Simulation summary

compound	system	functional	remark	result
amorphous SiO2 with 4.1 OH per nm²	TiI4 adsorbed, 1.45 nm² cell, gas at 10 Pa	transition-state theory on HSE06-D3(BJ)//r2SCAN+rVV10	not checked against measurements; one patch of a glass that a learned potential made; the slab has a lower form	log10(equilibrium coverage) of the molecularly adsorbed species at 250 °C, as a fraction of sites and with reactions neglected -4.8
bare ruthenium(0001)	tetrakis(tert-butoxo)hafnium adsorbed on a full inhibitor layer of butanal (bound by butanal → C4H7O* + ½ H2; 3.8 per nm²), 1.57 nm² surface unit cell, gas-phase pressure of 10 Pa	transition-state theory on rev-vdW-DF2//r2SCAN+rVV10	not checked against measurements; with estimated vibrations	log10(equilibrium coverage) of the molecularly adsorbed species at 250 °C, as a fraction of sites and with reactions neglected -9.1
amorphous Si3N4 with 4.3 NH2 and 4.3 NH per nm²	(cyclopentadienyl)tris(dimethylamido)hafnium adsorbed on a full inhibitor layer of trichloro(propyl)silane (bound by Si(nPr)Cl3 + H* → SiC3H7Cl2* + HCl; 2.6 per nm²), 1.16 nm² cell, gas at 10 Pa	transition-state theory on ωB97M-V//r2SCAN+rVV10	not checked against measurements; one patch of a glass that a learned potential made; the slab has a lower form; with estimated vibrations	log10(equilibrium coverage) of the molecularly adsorbed species at 250 °C, as a fraction of sites and with reactions neglected -7.0
bare tungsten(110)	tetrakis(dimethylamido)hafnium adsorbed on a full inhibitor layer of acetic acid (bound by AcOH → C2H3O2* + ½ H2; 7.4 per nm²), less one molecule per cell,, 1.48 nm² surface unit cell, gas-phase pressure of 10 Pa	transition-state theory on r2SCAN+rVV10	not checked against measurements; with estimated vibrations	log10(equilibrium coverage) of the molecularly adsorbed species at 250 °C, as a fraction of sites and with reactions neglected -10.9
amorphous HfO2 surface with an OH density of 6.7 nm⁻²	MoCl5 adsorbed on a full inhibitor layer of butylphosphonic acid (bound by BuPO3H2 + OH* → PC4H10O3* + H2O; 3.3 per nm²), 1.19 nm² surface unit cell, gas-phase pressure of 10 Pa	transition-state theory on optB88-vdW//r2SCAN+rVV10	not checked against measurements; one patch of a glass that a learned potential made; the adsorbed precursor has a lower state, perhaps behind a barrier; with estimated vibrations	log10(equilibrium coverage) of the molecularly adsorbed species at 400 °C, as a fraction of sites and with reactions neglected -7.9
bare copper(111)	(cyclopentadienyl)tris(dimethylamido)hafnium adsorbed on a full inhibitor layer of 1,3-dimethylimidazol-2-ylidene (bound by IMe → C5H7N2* + ½ H2; 3.4 per nm²), 1.48 nm² surface unit cell, gas-phase pressure of 10 Pa	transition-state theory on rev-vdW-DF2//r2SCAN+rVV10	not checked against measurements; with estimated vibrations	log10(equilibrium coverage) of the molecularly adsorbed species at 250 °C, as a fraction of sites and with reactions neglected -9.4
pristine (100) surface of TiN	MoOF4 adsorbed on a full inhibitor layer of bis(dimethylamino)dimethylsilane (bound by SiMe2(NMe2)2 → SiC4H12N* + C2H6N*; 1.1 per nm²), 1.78 nm² surface unit cell, gas-phase pressure of 10 Pa	transition-state theory on r2SCAN+rVV10	not checked against measurements; its electronic state is in doubt; with estimated vibrations	log10(equilibrium coverage) of the molecularly adsorbed species at 400 °C, as a fraction of sites and with reactions neglected 0.0
amorphous Al2O3 surface with an OH density of 7.2 nm⁻²	bis(ethylcyclopentadienyl)ruthenium adsorbed on a full inhibitor layer of ethanol (bound by EtOH + OH* → C2H5O* + H2O; 5.4 per nm²), 1.11 nm² surface unit cell, gas-phase pressure of 10 Pa	transition-state theory on r2SCAN+rVV10	not checked against measurements; one patch of a glass that a learned potential made; the slab has a lower form; with estimated vibrations	log10(equilibrium coverage) of the molecularly adsorbed species at 250 °C, as a fraction of sites and with reactions neglected -7.9
bare molybdenum(110)	MoO2Br2 adsorbed on a full inhibitor layer of acetic acid (bound by AcOH → C2H3O* + O* + ½ H2; 3.9 per nm²), 1.54 nm² surface unit cell, gas-phase pressure of 10 Pa	transition-state theory on optB88-vdW//r2SCAN+rVV10	not checked against measurements; with estimated vibrations	log10(equilibrium coverage) of the molecularly adsorbed species at 400 °C, as a fraction of sites and with reactions neglected -0.8